AM05 run on BAl3P3Sb (Pmm2, no. 25) finished: volume = 20 Å³/atom
PBEsol run on ZrPtAg2 (Cmcm, no. 63), using the ZrPtPd2 cell parameters finished: density of states within about 0.2 eV of the Fermi level = 0.802 states/eV per atom
r2SCAN run on Sc3TlIn2Te6 (C2/m) finished: mean distance from In to its 6 nearest neighbours = 3.387 Å, mean distance from Tl to its 6 nearest neighbours = 3.406 Å
SevenNet-0 (machine-learned potential) run on Heusler CeAg2In finished: lowest optical phonon at the zone centre (negative if imaginary) = 81.62 cm⁻¹
HSE06 run on NbZr2 (P6/mmm, no. 191) finished: volume = 21 Å³/atom
PET-OMAD-S (machine-learned potential) run on Ta2Si (I4/mcm, no. 140), biaxially strained by -2.4% in the (110) plane (remark: without LO-TO splitting) finished: top optical phonon = 453 cm-1
r2SCAN run on Fe3Co4Ga (P4/mmm, no. 123) finished: volume = 11 Å³/atom
PET-OMat-S (machine-learned potential) run on In4N3Sb (R3m, no. 160) finished: volume = 20 Å³/atom